crystal; space group; case; functional; change in cell volume [%]
CoO6RuSb2; P4mm, no. 99; at 2 gigapascals; rev-vdW-DF2; -4.311
As2CdSi; P3m1, no. 156; at 2 gigapascals; DFT (LDA); -3.036
Ge2Ga2Se5; P-3m1; at 6 GPa; rev-vdW-DF2; -9.503
Mg3H4Se5; P-3m1; at 6 GPa; PBE+D3(BJ); -13.38
H2HfO6Sb2; P-3m1, no. 164; at 1.5 gigapascals; PBE+D3(BJ); -8.188
BiNaO2; P4mm, no. 99; at 2.5 gigapascals; DFT-PBE; -9.543
CuO; P4_2/mmc, no. 131; at 4 gigapascals; DFT-PBE; -2.719
InO6Sc2Y; R32, no. 155; at 16 gigapascals; DFT-PBEsol; -8.320
LaMgO4Y; I4mm, no. 107; at 6 gigapascals; DFT (r2SCAN); -3.549
O6Sc2SnZn; P-6m2, no. 187; at 4 gigapascals; DFT-PBEsol; -2.277
tetragonal PbTiO3; P4mm; at 4 GPa; DFT (r2SCAN); -6.098
Ag2Ni3O8Sb; R-3m, no. 166; at 12 gigapascals; DFT-PBEsol; -6.540
NbMoN2; P3m1; at 12 GPa; DFT-PBEsol; -4.664
Co2NiSi6; P-3m1, no. 164; at 8 gigapascals; DFT-PBEsol; -3.814
CMo4N3Zr8; P-3m1, no. 164; at 4 gigapascals; DFT (r2SCAN); -2.233
C2NbV; P-6m2, no. 187; at 5 gigapascals; DFT-PBE; -1.806
MnS; P6_3/mmc, no. 194; at 7.5 gigapascals; DFT-PBEsol; -11.23
CeOPRu; P4/nmm, no. 129; at 10 gigapascals; DFT-PBEsol; -6.519
Al2O6ScY; R32, no. 155; at 6 gigapascals; DFT-PBEsol; -2.733
fct FePt; -; at 1.5 gigapascals; DFT-PBEsol; -0.666
HfN6Nb2Ti3; P3m1, no. 156; at 2 gigapascals; DFT-PBEsol; -0.646
Al4Ba; I4/mmm, no. 139; at 8 gigapascals; DFT (r2SCAN); -11.14
2H-Se2W; P6_3/mmc, no. 194; at 3 gigapascals; PBE+D3(BJ); -4.659
AlH3; R-3c, no. 167; at 1.5 gigapascals; DFT-PBE; -4.840
ScAlO3; R3c; at 2 GPa; DFT-PBEsol; -1.073
NbO5Ta; I4mm, no. 107; at 4 gigapascals; DFT-PBE; -2.771
Se5V2; I4/mmm, no. 139; at 3 gigapascals; DFT-PBEsol; -6.368
InAl2PAs2; I-4m2; at 2 GPa; DFT (r2SCAN); -2.529
Pt2CuAl6; P-3m1; at 6 GPa; DFT (r2SCAN); -4.214
CdPbS2; P3m1, no. 156; at 4.5 gigapascals; DFT-PBE; -9.265
Ti2VCu3; P3m1; at 8 GPa; DFT (LDA); -4.545
GeSiSn2; P3m1, no. 156; at 4.5 gigapascals; DFT-PBE; -7.221